Formula  Space group  System  lab value  Method  Theoretical band gap [eV]
MnCdS2  #8  +1% (100) biaxial strain, out-of-plane dimension fixed  unstrained Mn0.5Cd0.5S (alloy): optical gap = 2.24 eV (powder, direct-gap plot, (αhν)^2, diffuse reflectance Tauc plot)  hybrid DFT (HSE06)  2.68
Co3RuTa2  #166  -  -  WC  0.00
Ni4Au3  I4/mmm  -  -  WC  0.00
C2Cl4N3P  #63  pressurized to 8 GPa  -  evGW0@PBEsol  5.35